## ordered Al₀.₁₂₅In₀.₈₇₅Te₀.₂₅Se₀.₃₇₅S₀.₃₇₅ (space group P3m1)
PBE+D3(BJ)+SOC results
E_mix (ref. In₈Te₂Se₃S₃ and Al₈Te₂Se₃S₃, both P3m1): 8.468 meV atom⁻¹